At the DFT (PBEsol) level, In2AsSb in P4/nmm shows a lowest optical phonon at the zone centre (negative if imaginary) of 30.65 cm⁻¹.

According to PET-OMat-S (machine-learned potential), TiTa3Si2 in #42 has a lowest optical phonon at the zone centre (negative if imaginary) of 105.9 cm⁻¹.

At the DFT (PBEsol) level, L12 TiAl3 in #221 shows a lowest optical phonon at the zone centre (negative if imaginary) of 262.2 cm⁻¹.

According to DFT (PBEsol), Mn2GaC in #194 (cell parameters taken from Mo2GaC) has a lowest optical phonon at the zone centre (negative if imaginary) of 55.13 cm⁻¹.